Computed values

According to harmonic transition-state theory on RPBE//rev-vdW-DF2, the reaction NH3* → NH2* + H* on Ir(211) precovered with 1.8 CH2CHCH2 per nm² (1.09 nm² cell) (remark: any barrier to entering the layer is left out) has a log10 of the reaction probability per collision from the gas (300 °C, if the layer doesn't block it) of -5.3. At the harmonic transition-state theory on optB88-vdW//rev-vdW-DF2 level, the reaction CH3CH(CH3)OH* → CH3CH(CH3)O* + H* on Mo(110) precovered with 3.6 PF3 per nm² (1.12 nm² cell) (remark: the same calculation in rev-vdW-DF2 missed its lab check on clean surfaces' barriers; any barrier to entering the layer is left out; may be too fast, as any rise to the separated fragments isn't counted) shows a log10 of the reaction probability per collision from the gas (300 °C, if the layer doesn't block it) of 0.0. According to harmonic transition-state theory on r2SCAN+rVV10//rev-vdW-DF2, the reaction Ru(MeCp)2* → Ru(cyclo[C(CH2)CHCHCHCH])(MeCp)* + H* on Ru(0001) precovered with 1.3 (MeCp) per nm² (1.59 nm² cell) (remark: the same calculation in rev-vdW-DF2 missed its lab check on clean surfaces' barriers; any barrier to entering the layer is left out; may be too fast, as any rise to the separated fragments isn't counted) has a log10 of the reaction probability per collision from the gas (300 °C, if the layer doesn't block it) of 0.0. At the harmonic transition-state theory on rev-vdW-DF2 level, HCHO* → HCO* + H* on Rh(111) precovered with 9.9 CO/nm² (1.01 nm² cell) (remark: this method missed its lab check on clean surfaces' barriers; the barrier may be too high, as the path starts above the reactants' lowest state; any barrier to entering the layer is left out) shows a log10 of the reaction probability per collision from the gas (300 °C, if the layer doesn't block it) of -2.0. At the harmonic transition-state theory on RPBE//rev-vdW-DF2 level, the reaction Cu(P(CH3)3)(Cp)* → Cu(P(CH3)3)* + (Cp)* on Al-terminated θ-CuAl2(001) precovered with 2.7 CH3CH(CH2)CH3 per nm² (1.83 nm² cell) (remark: the saddle has no imaginary mode on a rigid slab; the surface itself rearranges; the layer rearranges into a higher form than its reference, and a lower one may exist; the search may have missed a lower arrangement of the layer; may be too fast, as any rise to the separated fragments isn't counted) shows a log10 of the reaction probability per collision from the gas (300 °C, if the layer doesn't block it) of -18.2. At the harmonic transition-state theory on RPBE//rev-vdW-DF2 level, SiCl₄(ads) → SiCl₃(ads) + Cl(ads) on Mo₃Si(110) (Si termination, C precoverage 8.9 nm⁻²) (1.35 nm² cell) (remark: the surface itself rearranges; may include a further rebuilding of the surface; a lower path may have been missed) shows a log10 of the reaction probability per collision from the gas (300 °C, if the layer doesn't block it) of -13.7. At the harmonic transition-state theory on RPBE//rev-vdW-DF2 level, the reaction Si2Cl6* → 2 SiCl3* on Co/Si-terminated CoSi(100) precovered with 3.4 PF3 per nm² (1.17 nm² cell) (remark: the barrier may be far too high, as the path may not begin at the reactant's lowest pose; may be too fast, as any rise to the separated fragments isn't counted; further bonds break past the saddle) shows a log10 of the reaction probability per collision from the gas (300 °C, if the layer doesn't block it) of -38.6. According to harmonic transition-state theory on optB88-vdW//rev-vdW-DF2, the reaction HF* → F* + H* on Si-terminated NbSi2(10-12) precovered with 16.3 F per nm² (1.53 nm² cell) (remark: the same calculation in rev-vdW-DF2 missed its lab check on clean surfaces' barriers; the layer has a lower arrangement that the search missed; the barrier may be too high, as the path starts above the reactants' lowest state; the surface itself rearranges; the layer rearranges into a higher form than its reference, and a lower one may exist; may include a further rebuilding of the surface) has a log10 of the reaction probability per collision from the gas (300 °C, if the layer doesn't block it) of -10.8.